DFT results

* Hf2S3Se3Ti (space group R3): r2SCAN+D3(BJ) formation energy per atom -1.62 eV atom⁻¹
* AgAl2Cu2 (space group P4/mbm), (101) slab, 10.3 Å film: hybrid DFT (HSE06) (remark: doubtful: it includes the strain energy of another functional's geometry) γ_surf 1.14 J/m2
* AsPtSb (space group P2_13), neutral Sb on the As site, 48-atom cell, from the pure elements: OFR2 (remark: doubtful: it includes the strain energy of another functional's geometry) E_f 0.18 eV
* AuPd8Sn2 (space group Immm), (001) slab, 17.9 Å film: DFT (PBEsol) E_vac − EF 4.88 eV
* C2CuNZr4 (space group R-3m): MACE-MPA-0 (machine-learned potential) formation energy per atom -0.93 eV atom⁻¹
* SrCaO4 (space group C2/m): SevenNet-0+D3(BJ) (machine-learned potential) Hill shear modulus 31.40 GPa, Young's modulus E in the Hill approximation 83.69 GPa, Poisson's ratio from the Hill-averaged bulk and shear moduli 0.333, polycrystalline longitudinal elastic wave velocity vl 5.736 km s⁻¹, polycrystalline shear wave velocity 2.872 km s⁻¹, ΘD (elastic) 398.6 K
* GeSi3 (space group P31m), neutral Li interstitial, 72-atom cell, Si-rich: DFT (r2SCAN) E_f 0.29 eV
* Li3NbO4 (space group I4/mmm), (100) slab, 6.1 Å film: optB88-vdW (remark: doubtful: it includes the strain energy of another functional's geometry) γ_surf 0.93 J/m2
* InAl4P3Sb2 (space group R3m), (11-20) surface, 6.2 Å film: DFT (PBEsol) electron affinity (EA) 5.01 eV
* AlCl6Fr2K (space group Fm-3m), (110) slab, 11.2 Å film: hybrid DFT (HSE06) ionization potential 7.17 eV
* Al2O6SrTi (space group C2/c), (001) slab, 8.3 Å film: AM05 (remark: doubtful: it includes the strain energy of another functional's geometry) γ_surf 1.12 J/m2
* MgRuO4 (space group P2/c), (001) surface, 7.6 Å film: DFT (r2SCAN) (remark: doubtful) E_vac − EF 6.00 eV
* CaMn2NP (space group Cmcm): BEEF-vdW DOS near EF (about ±0.2 eV) 0.640 states/eV per atom, spin polarisation in the vicinity of the Fermi level 2.01 %, maximum local spin moment 1.596 μ_B
* Co6P4Ti (space group P-6m2), substitutional S on the P site (6-fold site), 1 in 12: HISS DOS near EF (about ±0.4 eV) 0.337 states/eV per atom
* Ca3N3W (space group P6_3/m), (0001) slab, 7.5 Å film: N12 E_vac − EF 2.40 eV
* GeRu2Ta (space group I4/mmm): DFT (PBEsol) ΘD (elastic) 335.9 K
* Pd2Se3 (space group Pbcn), (010) slab, 9.8 Å film: HSEsol DOS near EF (about ±0.2 eV) 0.418 states/eV per atom
* AsCrSe (space group Pca2_1): PBEsol+DMFT largest local d moment surviving at long times in the paramagnet 3.335 μ_B, max. instantaneous d moment 3.543 μ_B
* CeP2Rh2Y (space group Pc): PET-OMat-S (machine-learned potential) average volume per atom 19.0 Å³ per atom
* hexagonal Si2Y, substitutional Re on the Y site, 12.5% Re: DFT (r2SCAN) DOS near EF (about ±0.4 eV) 0.379 states/eV per atom
* Ge2RhYZn (space group I-4m2), (100) slab, 4.0 Å film: DFT (LDA) γ_surf 1.50 J/m2
* AgCuSb (space group P4/nmm), (100) slab, 12.5 Å film: r2SCAN+SOC E_vac − EF 4.71 eV
* HfNiGe2 (space group P4/nmm), (100) surface, 3.8 Å film: SOGGA (remark: doubtful: it includes the strain energy of another functional's geometry) γ_surf 1.84 J/m2
* HgSe (space group Pnma), nanosheet, 3 layers: HISS electron affinity (EA) 4.43 eV
* Ga6Ir4Y (space group I-42m), (001) slab, 4.6 Å film: HISS (remark: doubtful: it includes the strain energy of another functional's geometry) γ_surf 1.85 J/m2
* Te (space group Pm-3m), In on a lattice site, 1 in 64: DFT (r2SCAN) (remark: doubtful: the k-mesh, or the interpolation on it, may be too coarse) substitution energy -0.72 eV
* CrF6Na (space group Fm-3m): DFT (PBEsol) total magnetic moment per atom 0.12 Bohr magnetons per atom
* GeS4Se4Sn3 (space group Pm), nanosheet, 1 layer: PET-OMat-S+D3(BJ) (machine-learned potential) formation energy per atom -0.31 eV atom⁻¹
* Mg3Au4Zn (space group P4/mmm), (110) surface, 11.5 Å film: DFT (PBEsol) γ_surf 0.97 J/m2
* BaSr3Cu4O6 (space group P1): hybrid DFT (HSE06) calculated energy band gap 3.51 eV
* Li2RaSe4Sn (space group I-42m): PET-MAD-S 1.6 (machine-learned potential) average volume per atom 28.8 Å³ per atom
* Al3As5Ga3P (space group Pmm2), substitutional Si on the Ga site (next to 3 As and 1 P), 1 in 6: DFT (LDA) (remark: doubtful) substitution energy 1.33 eV